Simulation summary

HSE06 + spin-orbit coupling predicts that p-type conduction in pseudobrookite MgO5Ti2 has a Seebeck coefficient S at T = 900 K and doping concentration 1e+18 cm⁻³ of 844 uV/K, a Seebeck coefficient S at T = 900 K and doping concentration 1e+19 cm⁻³ of 646 uV/K, a Seebeck coefficient S at T = 900 K and doping concentration 1e+20 cm⁻³ of 448 uV/K and a Seebeck coefficient S at T = 900 K and doping concentration 1e+21 cm⁻³ of 256 uV/K. HSE06 + spin-orbit coupling predicts that free carriers (electrons) in Ga2In6O8Pt [Fm-3m] has a Seebeck coefficient S at T = 900 K and doping concentration 1e+18 cm⁻³ of -412 uV/K, a Seebeck coefficient S at T = 900 K and doping concentration 1e+19 cm⁻³ of -222 uV/K and a Seebeck coefficient S at T = 900 K and doping concentration 1e+20 cm⁻³ of -80 uV/K. HSE06 + spin-orbit coupling predicts that p-type conduction in CdC6O4Cl2·3H2O [C2/c] (remark: The holes are so heavy that they may hop rather than move in bands, which the calculation assumes) has a Seebeck coefficient S at T = 900 K and doping concentration 1e+18 cm⁻³ of 766 uV/K, a Seebeck coefficient S at T = 900 K and doping concentration 1e+19 cm⁻³ of 568 uV/K, a Seebeck coefficient S at T = 900 K and doping concentration 1e+20 cm⁻³ of 369 uV/K and a Seebeck coefficient S at T = 900 K and doping concentration 1e+21 cm⁻³ of 165 uV/K. r2SCAN + spin-orbit coupling predicts that p-type conduction in B2K3O12Ta3 [P-62m] (remark: The holes are so heavy that they may hop rather than move in bands, which the calculation assumes) has a Seebeck coefficient S at T = 900 K and doping concentration 1e+18 cm⁻³ of 872 uV/K, a Seebeck coefficient S at T = 900 K and doping concentration 1e+19 cm⁻³ of 674 uV/K, a Seebeck coefficient S at T = 900 K and doping concentration 1e+20 cm⁻³ of 476 uV/K and a Seebeck coefficient S at T = 900 K and doping concentration 1e+21 cm⁻³ of 280 uV/K. HSE06 + spin-orbit coupling predicts that electrons in SrGe4O9 [P321] has a Seebeck coefficient S at T = 900 K and doping concentration 1e+18 cm⁻³ of -513 uV/K, a Seebeck coefficient S at T = 900 K and doping concentration 1e+19 cm⁻³ of -317 uV/K and a Seebeck coefficient S at T = 900 K and doping concentration 1e+20 cm⁻³ of -140 uV/K. HSE06 + spin-orbit coupling gives p-type conduction in GeO5Y2 [C2/c] a Seebeck coefficient S at T = 900 K and doping concentration 1e+18 cm⁻³ of 762 uV/K, a Seebeck coefficient S at T = 900 K and doping concentration 1e+19 cm⁻³ of 563 uV/K, a Seebeck coefficient S at T = 900 K and doping concentration 1e+20 cm⁻³ of 364 uV/K and a Seebeck coefficient S at T = 900 K and doping concentration 1e+21 cm⁻³ of 161 uV/K. r2SCAN + spin-orbit coupling gives electrons in Ca2GaGeP [P21/m] (remark: The undoped crystal's own electrons and holes change the coefficient by 10 μV/K or more up to 10¹⁹ per cm³ at 300 K, up to 10²⁰ at 600 K and up to 10²⁰ at 900 K, and the second set's often at heavier doping and lower temperature too. Those values, of which some even have their sign reversed, hang on the gap, and on giving electrons and holes the same relaxation time. r2SCAN usually makes a gap too narrow. HSE06 gives these bands a gap of 0.34 eV) a Seebeck coefficient S at T = 900 K and doping concentration 1e+18 cm⁻³ of 35 uV/K, a Seebeck coefficient S at T = 900 K and doping concentration 1e+19 cm⁻³ of 23 uV/K, a Seebeck coefficient S at T = 900 K and doping concentration 1e+20 cm⁻³ of -93 uV/K and a Seebeck coefficient S at T = 900 K and doping concentration 1e+21 cm⁻³ of -115 uV/K. r2SCAN + spin-orbit coupling predicts that free carriers (electrons) in LaTe2 [Pma2] (remark: The undoped crystal's own electrons and holes change the coefficient by 10 μV/K or more up to 10²⁰ per cm³ at 300 K, up to 10²⁰ at 600 K and up to 10²¹ at 900 K, and the second set's often at heavier doping and lower temperature too. Those values, of which some even have their sign reversed, hang on the overlap, and on giving electrons and holes the same relaxation time. r2SCAN can close a real gap. HSE06 gives these bands no gap) has a Seebeck coefficient S at T = 900 K and doping concentration 1e+18 cm⁻³ of 72 uV/K, a Seebeck coefficient S at T = 900 K and doping concentration 1e+19 cm⁻³ of 71 uV/K, a Seebeck coefficient S at T = 900 K and doping concentration 1e+20 cm⁻³ of 55 uV/K and a Seebeck coefficient S at T = 900 K and doping concentration 1e+21 cm⁻³ of -66 uV/K. r2SCAN + spin-orbit coupling predicts that free carriers (electrons) in BeCd3S4 [I-42m] has a Seebeck coefficient S at T = 900 K and doping concentration 1e+18 cm⁻³ of -440 uV/K, a Seebeck coefficient S at T = 900 K and doping concentration 1e+19 cm⁻³ of -248 uV/K and a Seebeck coefficient S at T = 900 K and doping concentration 1e+20 cm⁻³ of -94 uV/K. r2SCAN + spin-orbit coupling gives p-type conduction in AgCdCuS4Si [I-4] (remark: The undoped crystal's own electrons and holes change the coefficient by 10 μV/K or more up to 10¹⁸ per cm³ at 900 K, and the second set's often at heavier doping and lower temperature too. Those values hang on the gap, and on giving electrons and holes the same relaxation time. r2SCAN usually makes a gap too narrow. HSE06 gives these bands a gap of 2.10 eV) a Seebeck coefficient S at T = 900 K and doping concentration 1e+18 cm⁻³ of 785 uV/K, a Seebeck coefficient S at T = 900 K and doping concentration 1e+19 cm⁻³ of 611 uV/K, a Seebeck coefficient S at T = 900 K and doping concentration 1e+20 cm⁻³ of 413 uV/K and a Seebeck coefficient S at T = 900 K and doping concentration 1e+21 cm⁻³ of 220 uV/K. HSE06 + spin-orbit coupling predicts that electrons in BaHfS3 [Pnma] has a Seebeck coefficient S at T = 900 K and doping concentration 1e+18 cm⁻³ of -662 uV/K, a Seebeck coefficient S at T = 900 K and doping concentration 1e+19 cm⁻³ of -465 uV/K, a Seebeck coefficient S at T = 900 K and doping concentration 1e+20 cm⁻³ of -274 uV/K and a Seebeck coefficient S at T = 900 K and doping concentration 1e+21 cm⁻³ of -105 uV/K. r2SCAN + spin-orbit coupling gives p-type conduction in 2H-Ge (remark: The undoped crystal's own electrons and holes change the coefficient by 10 μV/K or more up to 10¹⁹ per cm³ at 300 K, up to 10¹⁹ at 600 K and up to 10²⁰ at 900 K, and the second set's often at heavier doping and lower temperature too. Those values, of which some even have their sign reversed, hang on the gap, and on giving electrons and holes the same relaxation time. r2SCAN can close a real gap. HSE06 gives these bands a gap of 0.29 eV) a Seebeck coefficient S at T = 900 K and doping concentration 1e+18 cm⁻³ of -136 uV/K, a Seebeck coefficient S at T = 900 K and doping concentration 1e+19 cm⁻³ of -87 uV/K and a Seebeck coefficient S at T = 900 K and doping concentration 1e+20 cm⁻³ of 136 uV/K. HSE06 + spin-orbit coupling predicts that holes in Mg2V2O7 [C2/c] (remark: The holes are so heavy that they may hop rather than move in bands, which the calculation assumes) has a Seebeck coefficient S at T = 900 K and doping concentration 1e+18 cm⁻³ of 859 uV/K, a Seebeck coefficient S at T = 900 K and doping concentration 1e+19 cm⁻³ of 661 uV/K, a Seebeck coefficient S at T = 900 K and doping concentration 1e+20 cm⁻³ of 462 uV/K and a Seebeck coefficient S at T = 900 K and doping concentration 1e+21 cm⁻³ of 265 uV/K. r2SCAN + spin-orbit coupling gives free carriers (electrons) in BaCu2O4 [I4_1/a] (remark: The undoped crystal's own electrons and holes change the coefficient by 10 μV/K or more up to 10¹⁸ per cm³ at 600 K and up to 10²⁰ at 900 K, and the second set's often at heavier doping and lower temperature too. Those values, of which some even have their sign reversed, hang on the gap, and on giving electrons and holes the same relaxation time. r2SCAN usually makes a gap too narrow. HSE06 gives these bands a gap of 2.22 eV; The electrons are so heavy that they may hop rather than move in bands, which the calculation assumes) a Seebeck coefficient S at T = 900 K and doping concentration 1e+18 cm⁻³ of 78 uV/K, a Seebeck coefficient S at T = 900 K and doping concentration 1e+19 cm⁻³ of -152 uV/K, a Seebeck coefficient S at T = 900 K and doping concentration 1e+20 cm⁻³ of -485 uV/K and a Seebeck coefficient S at T = 900 K and doping concentration 1e+21 cm⁻³ of -310 uV/K. HSE06 + spin-orbit coupling predicts that p-type conduction in S3SeW2 [P-6m2] has a Seebeck coefficient S at T = 900 K and doping concentration 1e+18 cm⁻³ of 519 uV/K, a Seebeck coefficient S at T = 900 K and doping concentration 1e+19 cm⁻³ of 341 uV/K, a Seebeck coefficient S at T = 900 K and doping concentration 1e+20 cm⁻³ of 166 uV/K and a Seebeck coefficient S at T = 900 K and doping concentration 1e+21 cm⁻³ of 83 uV/K. r2SCAN + spin-orbit coupling gives free carriers (electrons) in BeMgSe2 [Cm] a Seebeck coefficient S at T = 900 K and doping concentration 1e+18 cm⁻³ of -637 uV/K, a Seebeck coefficient S at T = 900 K and doping concentration 1e+19 cm⁻³ of -439 uV/K, a Seebeck coefficient S at T = 900 K and doping concentration 1e+20 cm⁻³ of -246 uV/K and a Seebeck coefficient S at T = 900 K and doping concentration 1e+21 cm⁻³ of -88 uV/K. r2SCAN + spin-orbit coupling predicts that p-type conduction in Ru3Sn2Ta2 [R3m] (remark: The undoped crystal's own electrons and holes change the coefficient by 10 μV/K or more up to 10¹⁹ per cm³ at 600 K and up to 10¹⁹ at 900 K, and the second set's often at heavier doping and lower temperature too. Those values hang on the gap, and on giving electrons and holes the same relaxation time. HSE06 gives these bands a gap of 0.84 eV) has a Seebeck coefficient S at T = 900 K and doping concentration 1e+18 cm⁻³ of 6 uV/K, a Seebeck coefficient S at T = 900 K and doping concentration 1e+19 cm⁻³ of 187 uV/K, a Seebeck coefficient S at T = 900 K and doping concentration 1e+20 cm⁻³ of 300 uV/K and a Seebeck coefficient S at T = 900 K and doping concentration 1e+21 cm⁻³ of 130 uV/K. HSE06 + spin-orbit coupling predicts that free carriers (electrons) in CaF6Ge [R-3] has a Seebeck coefficient S at T = 900 K and doping concentration 1e+18 cm⁻³ of -582 uV/K, a Seebeck coefficient S at T = 900 K and doping concentration 1e+19 cm⁻³ of -384 uV/K, a Seebeck coefficient S at T = 900 K and doping concentration 1e+20 cm⁻³ of -196 uV/K and a Seebeck coefficient S at T = 900 K and doping concentration 1e+21 cm⁻³ of -60 uV/K. r2SCAN + spin-orbit coupling predicts that p-type conduction in AgAlS2 [R-3m] has a Seebeck coefficient S at T = 900 K and doping concentration 1e+18 cm⁻³ of 766 uV/K, a Seebeck coefficient S at T = 900 K and doping concentration 1e+19 cm⁻³ of 568 uV/K, a Seebeck coefficient S at T = 900 K and doping concentration 1e+20 cm⁻³ of 370 uV/K and a Seebeck coefficient S at T = 900 K and doping concentration 1e+21 cm⁻³ of 184 uV/K. r2SCAN + spin-orbit coupling gives p-type conduction in SSe2Zn3 [Cc] a Seebeck coefficient S at T = 900 K and doping concentration 1e+18 cm⁻³ of 694 uV/K, a Seebeck coefficient S at T = 900 K and doping concentration 1e+19 cm⁻³ of 496 uV/K, a Seebeck coefficient S at T = 900 K and doping concentration 1e+20 cm⁻³ of 304 uV/K and a Seebeck coefficient S at T = 900 K and doping concentration 1e+21 cm⁻³ of 140 uV/K. HSE06 + spin-orbit coupling gives p-type conduction in olivine-type Al2MgS4 a Seebeck coefficient S at T = 900 K and doping concentration 1e+18 cm⁻³ of 793 uV/K, a Seebeck coefficient S at T = 900 K and doping concentration 1e+19 cm⁻³ of 595 uV/K, a Seebeck coefficient S at T = 900 K and doping concentration 1e+20 cm⁻³ of 397 uV/K and a Seebeck coefficient S at T = 900 K and doping concentration 1e+21 cm⁻³ of 202 uV/K. HSE06 + spin-orbit coupling gives free carriers (electrons) in GaS5ScSr2 [Cmc2_1] a Seebeck coefficient S at T = 900 K and doping concentration 1e+18 cm⁻³ of -626 uV/K, a Seebeck coefficient S at T = 900 K and doping concentration 1e+19 cm⁻³ of -428 uV/K, a Seebeck coefficient S at T = 900 K and doping concentration 1e+20 cm⁻³ of -239 uV/K and a Seebeck coefficient S at T = 900 K and doping concentration 1e+21 cm⁻³ of -77 uV/K. r2SCAN + spin-orbit coupling predicts that electrons in KLa2NbO6 [C2/m] has a Seebeck coefficient S at T = 900 K and doping concentration 1e+18 cm⁻³ of -748 uV/K, a Seebeck coefficient S at T = 900 K and doping concentration 1e+19 cm⁻³ of -550 uV/K, a Seebeck coefficient S at T = 900 K and doping concentration 1e+20 cm⁻³ of -352 uV/K and a Seebeck coefficient S at T = 900 K and doping concentration 1e+21 cm⁻³ of -156 uV/K. r2SCAN + spin-orbit coupling gives p-type conduction in Cd3O4Zn [Cmmm] (remark: The undoped crystal's own electrons and holes change the coefficient by 10 μV/K or more up to 10¹⁹ per cm³ at 300 K, up to 10²⁰ at 600 K and up to 10²⁰ at 900 K, and the second set's often at heavier doping and lower temperature too. Those values, of which some even have their sign reversed, hang on the gap, and on giving electrons and holes the same relaxation time. r2SCAN usually makes a gap too narrow. HSE06 gives these bands a gap of 0.92 eV) a Seebeck coefficient S at T = 900 K and doping concentration 1e+18 cm⁻³ of -31 uV/K, a Seebeck coefficient S at T = 900 K and doping concentration 1e+19 cm⁻³ of -10 uV/K, a Seebeck coefficient S at T = 900 K and doping concentration 1e+20 cm⁻³ of 190 uV/K and a Seebeck coefficient S at T = 900 K and doping concentration 1e+21 cm⁻³ of 220 uV/K. HSE06 + spin-orbit coupling predicts that holes in Ba2SrWO6 [R-3] has a Seebeck coefficient S at T = 900 K and doping concentration 1e+18 cm⁻³ of 880 uV/K, a Seebeck coefficient S at T = 900 K and doping concentration 1e+19 cm⁻³ of 682 uV/K, a Seebeck coefficient S at T = 900 K and doping concentration 1e+20 cm⁻³ of 484 uV/K and a Seebeck coefficient S at T = 900 K and doping concentration 1e+21 cm⁻³ of 285 uV/K. HSE06 + spin-orbit coupling predicts that p-type conduction in F6GaNb [R-3] has a Seebeck coefficient S at T = 900 K and doping concentration 1e+18 cm⁻³ of 789 uV/K, a Seebeck coefficient S at T = 900 K and doping concentration 1e+19 cm⁻³ of 590 uV/K, a Seebeck coefficient S at T = 900 K and doping concentration 1e+20 cm⁻³ of 392 uV/K and a Seebeck coefficient S at T = 900 K and doping concentration 1e+21 cm⁻³ of 195 uV/K. r2SCAN + spin-orbit coupling gives holes in half-Heusler ZrNiSn [F-43m] (remark: The undoped crystal's own electrons and holes change the coefficient by 10 μV/K or more up to 10¹⁸ per cm³ at 600 K and up to 10²⁰ at 900 K, and the second set's often at heavier doping and lower temperature too. Those values, of which some even have their sign reversed, hang on the gap, and on giving electrons and holes the same relaxation time. HSE06 gives these bands a gap of 0.58 eV) a Seebeck coefficient S at T = 900 K and doping concentration 1e+18 cm⁻³ of -89 uV/K, a Seebeck coefficient S at T = 900 K and doping concentration 1e+19 cm⁻³ of 130 uV/K, a Seebeck coefficient S at T = 900 K and doping concentration 1e+20 cm⁻³ of 352 uV/K and a Seebeck coefficient S at T = 900 K and doping concentration 1e+21 cm⁻³ of 179 uV/K. r2SCAN + spin-orbit coupling gives p-type conduction in hexagonal tungsten bronze-type AlF3 (remark: The holes are so heavy that they may hop rather than move in bands, which the calculation assumes) a Seebeck coefficient S at T = 900 K and doping concentration 1e+18 cm⁻³ of 857 uV/K, a Seebeck coefficient S at T = 900 K and doping concentration 1e+19 cm⁻³ of 659 uV/K, a Seebeck coefficient S at T = 900 K and doping concentration 1e+20 cm⁻³ of 461 uV/K and a Seebeck coefficient S at T = 900 K and doping concentration 1e+21 cm⁻³ of 263 uV/K. HSE06 + spin-orbit coupling gives free carriers (electrons) in sellaite (F2Mg) a Seebeck coefficient S at T = 900 K and doping concentration 1e+18 cm⁻³ of -555 uV/K, a Seebeck coefficient S at T = 900 K and doping concentration 1e+19 cm⁻³ of -358 uV/K and a Seebeck coefficient S at T = 900 K and doping concentration 1e+20 cm⁻³ of -173 uV/K. r2SCAN + spin-orbit coupling predicts that p-type conduction in MgN6Si2Sr4 [Fddd] has a Seebeck coefficient S at T = 900 K and doping concentration 1e+18 cm⁻³ of 779 uV/K, a Seebeck coefficient S at T = 900 K and doping concentration 1e+19 cm⁻³ of 580 uV/K, a Seebeck coefficient S at T = 900 K and doping concentration 1e+20 cm⁻³ of 382 uV/K and a Seebeck coefficient S at T = 900 K and doping concentration 1e+21 cm⁻³ of 187 uV/K. HSE06 + spin-orbit coupling predicts that holes in Mo2Se3S [P3m1] has a Seebeck coefficient S at T = 900 K and doping concentration 1e+18 cm⁻³ of 623 uV/K, a Seebeck coefficient S at T = 900 K and doping concentration 1e+19 cm⁻³ of 441 uV/K, a Seebeck coefficient S at T = 900 K and doping concentration 1e+20 cm⁻³ of 252 uV/K and a Seebeck coefficient S at T = 900 K and doping concentration 1e+21 cm⁻³ of 107 uV/K. r2SCAN + spin-orbit coupling gives free carriers (electrons) in MgS2Zn [P-4m2] a Seebeck coefficient S at T = 900 K and doping concentration 1e+18 cm⁻³ of -456 uV/K, a Seebeck coefficient S at T = 900 K and doping concentration 1e+19 cm⁻³ of -263 uV/K and a Seebeck coefficient S at T = 900 K and doping concentration 1e+20 cm⁻³ of -103 uV/K.